## HfSSe, neutral Se-on-Hf antisite defect (Se_Hf) (next to 2 S and 4 Se) in a sheet, 36-atom supercell, referenced to the pure elements
DFT-HSE06 results
remark: doubtful: it includes the strain energy of another functional's geometry
ΔE_f: 6.1 eV

## monoclinic TaSn₃S₄Se₄ in P2/m, neutral Se vacancy defect (Vac_Se) (next to 3 Sn), 24-atom supercell, referenced to the pure elements
DFT-r2SCAN results
remark: doubtful: it includes the strain energy of another functional's geometry
ΔE_f: 1.8 eV

## orthorhombic CaScAsO in Pmma, neutral As-on-Sc antisite defect (As_Sc), 32-atom supercell, referenced to the pure elements
PET-OMAD-S (machine-learned potential) results
remark: doubtful: the cell isn't fully relaxed
ΔE_f: 4.7 eV

## rhombohedral CsInBr₃ in R3̄, neutral In interstitial (Inᵢ), 30-atom supercell, referenced to the pure elements
MACE-MPA-0 (machine-learned potential) results
ΔE_f: 0.5 eV

## monoclinic MgCd₄Zn₃S₈ in Cm, neutral S vacancy defect (Vac_S) (site 5 of 8), 32-atom supercell, referenced to the pure elements
DFT-HSE06 results
ΔE_f: 3.4 eV

## rhombohedral MgSc₂HfO₆ in R3, neutral Sc-on-Hf antisite defect (Sc_Hf), 40-atom supercell, referenced to the pure elements
PET-OMat-S (machine-learned potential) results
ΔE_f: 2.1 eV

## triclinic In₃Ga₂P₄Sb in P1, neutral Ga-on-In antisite defect (Ga_In) (site 1 of 3), 40-atom supercell, referenced to the pure elements
DFT (LDA) results
remark: doubtful: it includes the strain energy of another functional's geometry
ΔE_f: -0.1 eV

## trigonal CdTiTeO₆ in P312, neutral O interstitial (Oᵢ), 27-atom supercell, referenced to the pure elements
DFT-HSE06 results
remark: doubtful: it includes the strain energy of another functional's geometry
ΔE_f: 2.1 eV

## orthorhombic ZrSSe in Pmn2₁, neutral S vacancy defect (Vac_S) (site 2 of 2), 24-atom supercell, referenced to the pure elements
DFT-r2SCAN results
remark: doubtful: it includes the strain energy of another functional's geometry
ΔE_f: 3.9 eV

## tetragonal MoRu₂Ni in P4/mmm, neutral Ni vacancy defect (Vac_Ni), 32-atom supercell, referenced to the pure elements
DFT-r2SCAN results
ΔE_f: 2.9 eV

## K3BiAs6Se12 in P-3, neutral K interstitial, 44-atom cell, from the pure elements
DFT (LDA) results
remark: doubtful: it includes the strain energy of another functional's geometry
ΔE_f: -1.0 eV

## cubic Cu₇P in Fm3̄m, neutral P-on-Cu antisite defect (P_Cu) (next to 10 Cu and 2 P), 32-atom cell, Cu-rich growth conditions
DFT-r2SCAN results
ΔE_f: 0.6 eV

## orthorhombic Nb₃As₂P in Imm2, neutral P-on-As antisite defect (P_As) (site 2 of 3), 36-atom supercell, referenced to the pure elements
DFT-PBEsol results
ΔE_f: -0.6 eV

## Ag11CuSn3Sb in Pmm2, neutral Sn vacancy (next to 12 Ag), 32-atom cell, from the pure elements
DFT-HSE06 results
remark: doubtful: it includes the strain energy of another functional's geometry
ΔE_f: 1.1 eV

## monoclinic SnPt₂S₂Se₄ in C2/m, neutral Pt-on-S antisite defect (Pt_S), 27-atom supercell, referenced to the pure elements
DFT (LDA) results
remark: doubtful: it includes the strain energy of another functional's geometry
ΔE_f: 1.8 eV

## trigonal W₂Mo₂Se₃Te₅ in P3m1, neutral W-on-Mo antisite defect (W_Mo) (site 1 of 2), 36-atom supercell, referenced to the pure elements
PET-OMAD-S (machine-learned potential) results
remark: doubtful: it includes the strain energy of another functional's geometry
ΔE_f: 0.5 eV

## tetragonal SrRh₄Si₃ in P4/mmm, neutral Si-on-Rh antisite defect (Si_Rh), 32-atom supercell, referenced to the pure elements
DFT-HSE06 results
remark: doubtful: it includes the strain energy of another functional's geometry
ΔE_f: 1.8 eV

## NaCuClI in P3m1, neutral Cl-on-I antisite, 36-atom cell, from the pure elements
SevenNet-0 (machine-learned potential) results
ΔE_f: -0.3 eV

## monoclinic Ti₄GaGe₇ in C2, neutral Ga-on-Ge antisite defect (Ga_Ge) (site 5 of 5), 48-atom supercell, referenced to the pure elements
DFT-r2SCAN results
ΔE_f: -0.1 eV

## tetragonal Sc₅As₄Se in I4/m, neutral Sc interstitial (Scᵢ), 30-atom supercell, referenced to the pure elements
r²SCAN-L results
remark: doubtful: it includes the strain energy of another functional's geometry
ΔE_f: 4.6 eV

## tetragonal Nb₂FeB₂ in P4/mbm, neutral Fe vacancy defect (Vac_Fe), 30-atom supercell, referenced to the pure elements
DFT-PBEsol results
ΔE_f: 2.3 eV

## cubic NiAlSn in F4̄3m, neutral Sn-on-Ni antisite defect (Sn_Ni), 24-atom supercell, referenced to the pure elements
DFT-PBEsol results
ΔE_f: 2.8 eV

## monoclinic Rh₆PtGa in C2/m, neutral Ga-on-Pt antisite defect (Ga_Pt), 32-atom supercell, referenced to the pure elements
DFT-r2SCAN results
ΔE_f: -1.4 eV

## tetragonal Au₄InBiSb₂ in I4/mmm, neutral Sb vacancy defect (Vac_Sb), 32-atom supercell, referenced to the pure elements
DFT-HSE06 results
remark: doubtful: it includes the strain energy of another functional's geometry
ΔE_f: 0.8 eV

## tetragonal HfCoSi in P4/nmm, neutral Si interstitial (Siᵢ), 24-atom supercell, referenced to the pure elements
DFT-HSE06 results
remark: doubtful: it includes the strain energy of another functional's geometry
ΔE_f: 3.3 eV

## monoclinic Ca₂Cr₃O₈ in C2/m, neutral Cr-on-Ca antisite defect (Cr_Ca), 26-atom supercell, referenced to the pure elements
DFT-r2SCAN results
ΔE_f: 3.1 eV

## trigonal Hf₂Zr₂Se₅Te₃ in P3m1, neutral Hf-on-Zr antisite defect (Hf_Zr) (site 1 of 2), 36-atom supercell, referenced to the pure elements
rMS-RPBEl results
remark: doubtful: it includes the strain energy of another functional's geometry
ΔE_f: 0.2 eV

## Ga7PSb6 in P1, neutral Sb vacancy (site 1 of 6), 28-atom cell, from the pure elements
DFT-HSE06 results
remark: doubtful: it includes the strain energy of another functional's geometry
ΔE_f: 3.3 eV

## tetragonal Sc₆InAlN₈ in P4̄2m, neutral Sc vacancy defect (Vac_Sc) (site 2 of 3), 32-atom supercell, referenced to the pure elements
PET-OMat-S+D3(BJ) (machine-learned potential) results
remark: doubtful: the cell, or its vacuum, may be too small for this result
ΔE_f: 9.3 eV

## tetragonal Co₉B₂Ge₄ in I4̄2m, neutral B vacancy defect (Vac_B), 30-atom supercell, referenced to the pure elements
DFT-r2SCAN results
ΔE_f: 2.0 eV

## SrGeV2O8 in P-3, neutral V vacancy, 36-atom cell, from the pure elements
DFT-HSE06 results
remark: doubtful: it includes the strain energy of another functional's geometry
ΔE_f: 12.4 eV

## tetragonal LiOH in P4/nmm, neutral O vacancy defect (Vac_O), 24-atom supercell, referenced to the pure elements
MACE-MPA-0 (machine-learned potential) results
remark: doubtful: it includes the strain energy of another functional's geometry
ΔE_f: 4.4 eV